DFT results

According to r2SCAN+rVV10, zirconium platinum selenide (Zr3PtSe8) (space group P-3m1, trigonal) (remark: doubtful: it includes the strain energy of another functional's geometry) has a formation enthalpy of -1.29 eV atom⁻¹.

At the DFT-r2SCAN level, the Zr-Fe-Al compound Zr2Fe2Al (space group Immm, orthorhombic) (+3% [100] uniaxial strain) (remark: without LO-TO splitting) shows an ω_max(Γ) of 319 cm^-1.

According to DFT-PBEsol, calcium cadmium zinc telluride (CaCd2ZnTe4) (space group R3m, rhombohedral) (remark: doubtful: the cell is unstable against strain in DFT) has a C11 of 51.15 GPa, a C12 of 30.78 GPa, a C13 of 26.63 GPa, a C33 of 67.52 GPa and a C44 of -7.38 GPa.

At the PET-OMAD-S (machine-learned potential) level, chalcopyrite silver indium selenide (space group I-42d, tetragonal) shows an isotropic average of the lattice thermal conductivity tensor at room temperature of 1.161 W/m·K, a phonon thermal conductivity κph in the plane normal to c at room temperature of 1.189 W/m·K, a lattice thermal conductivity κL along c at room temperature of 1.106 W/m·K and a Tr(κL)/3 at room temperature with zero isotopic mass variance of 1.164 W/m·K. Measurements on AgInSe2 (I-42d) find a thermal conductivity of 3 W/(m K) (chalcopyrite, 300 K).

According to DFT (LDA), ordered AuInSe0.5S1.5 (space group Cm, monoclinic) has a me* of 0.52 m₀.

At the DFT-r2SCAN level, Na2TeBr4I2 (space group C2/m) shows a low-frequency dielectric constant of 9.8.

At the SG4 level, the Hf-Cr compound HfCr2 (space group Fd-3m, cubic) shows an electronic DOS in a window of about ±0.2 eV centered on the Fermi energy of 0.575 states/eV per atom.

According to MS0, chromium molybdenum tungsten boride (Cr3Mo2WB6) (space group C2, monoclinic) (using the Ta3Mo2WB6 cell parameters) has an electronic DOS in a window of about ±0.4 eV centered on the Fermi energy of 0.567 states/eV per atom.

At the optB88-vdW level, sodium strontium antimonide (NaSrSb) (space group F-43m, cubic) (remark: doubtful) shows a directionally averaged hole effective mass (harmonic mean) of 4.141 m₀.

At the DFT-r2SCAN level, B2 CuPd (-0.5% (111) biaxial strain) shows a softest optical mode frequency at q = 0 (negative if unstable) of 211.0 cm^-1.

According to DFT-HSE06, ordered Cd0.25Mg0.75S (space group Pmm2, orthorhombic) has a calculated lowest direct band-gap energy E_dir of 3.662 eV.

According to DFT-r2SCAN, CdSiN2 (space group I-42d, tetragonal) (at a pressure of 8 GPa) has a lattice constant a of 4.764 angstrom, a lattice constant c of 8.017 angstrom, a volumetric mass density of 6.152 g/cc, an average nearest-neighbour interatomic distance of 1.860 angstrom, a shortest N–neighbor distance in the first coordination shell of 1.728 angstrom and a maximum first-shell bond length around nitrogen of 1.728 angstrom.

According to MACE-MPA-0 (machine-learned potential), GaB4As5 (space group Cm, monoclinic) has a mean atomic volume of 15.3 Å3/atom.

According to DFT-HSE06, SnHg3SeTe3 (space group P4/mmm, tetragonal) has a softest optical mode frequency at q = 0 (negative if unstable) of -38.04 cm^-1.

At the DFT-r2SCAN level, Rb2PN5 (space group Fmmm, orthorhombic) shows a mean atomic volume of 20.0 Å3/atom.

At the r2SCAN+D3(BJ) level, NbSnSSe3 (space group P3m1) shows a formation enthalpy of -0.59 eV atom⁻¹.

According to DFT-HSE06, the Rb-Li-Bi compound Rb2LiBi (space group Cmcm, orthorhombic) (-2% (001) biaxial strain) has a softest optical mode frequency at q = 0 (negative if unstable) of 37.83 cm^-1.

At the MS-PBEl level, alpha-calcium fluoride (initial space group: Immm) shows a formation enthalpy of -3.85 eV atom⁻¹. Experimentally, it has a formation enthalpy of -290.3 kcal/mol.

At the DFT-HSE06 level, cobalt indium silicide (CoInSi) (space group P21/m, monoclinic) (ε_biax = +3% in the (010) plane, all other strains zero) shows an electronic DOS in a window of about ±0.2 eV centered on the Fermi energy of 0.422 states/eV per atom, a strain energy Es of 23.93 meV/atom and a mean in-plane normal stress in the tension-positive convention of 7.743 GPa.

At the PBEsol+U level, calcium vanadium oxide (Ca3VO4) (space group Cmmm, orthorhombic) (remark: not the ground state) shows a mean atomic volume of 12.5 Å3/atom.

At the PET-OMat-S (machine-learned potential) level, Mg2BC2 (space group I4/mmm) shows a formation enthalpy of 0.20 eV atom⁻¹.

According to PBE0@PBE, Ga3P2As (space group P3m1, trigonal) (-0.75% (0001) biaxial strain) has a calculated lowest direct band-gap energy E_dir of 2.889 eV.

According to HISS+SOC, silver titanium telluride (Ag4TiTe4) (space group I-42m, tetragonal) (-4.5% (110) biaxial strain) has a calculated VBM–CBM gap of 1.52 eV.

At the rMS-RPBEl level, the Ti-W compound TiW3 (space group P2/m, monoclinic) shows a calculated VBM–CBM gap of 0.00 eV.

At the DFT-PBEsol level, ordered CsCd0.5Zn0.5F3 (space group Fm-3m, cubic) shows a Poisson's ratio νH in the Hill approximation of 0.307, a polycrystalline longitudinal elastic wave velocity vl of 4.389 km s⁻¹, a shear sound speed (polycrystalline) of 2.316 km s⁻¹ and a θD^el of 304.9 K.

At the DFT-PBEsol level, Al2Sr3As3P (space group C2, monoclinic) (+2.4% [100] uniaxial strain) shows a mean atomic volume of 26.1 Å3/atom.

At the DFT-PBEsol level, CuBa4NaC2O10 (space group I-42m, tetragonal) (at a pressure of 12 GPa) shows a mean atomic volume of 12.7 Å3/atom.

At the DFT-r2SCAN level, the Nb-V compound NbV2 (space group Fd-3m, cubic) shows an electronic DOS in a window of about ±0.2 eV centered on the Fermi energy of 1.515 states/eV per atom.

According to DFT-HSE06, ordered In0.25Ga0.5Al0.25Sb (space group P-42m, tetragonal) (-1% (001) biaxial strain) has a lattice constant a of 6.182 angstrom, a lattice constant c of 6.314 angstrom, a volumetric mass density of 5.288 g/cc, an average nearest-neighbour interatomic distance of 2.681 angstrom, a shortest Ga–neighbor distance in the first coordination shell of 2.665 angstrom and a maximum first-shell bond length around gallium of 2.665 angstrom.

According to DFT-r2SCAN, ordered Mg0.25Zn0.75S0.25Se0.75 (space group P3m1, trigonal) has a formation enthalpy of -1.01 eV atom⁻¹.

At the vdW-DF3-opt2 level, Cs2H2FI3 (space group Fmm2, orthorhombic) shows a formation enthalpy of -1.36 eV atom⁻¹.

At the DFT-HSE06 level, baddeleyite-type TiO2 (space group P21/c) shows a calculated lowest direct band-gap energy E_dir of 3.920 eV. In experiments on TiO2 (anatase, I41/amd), the smallest direct gap is 3.5 eV.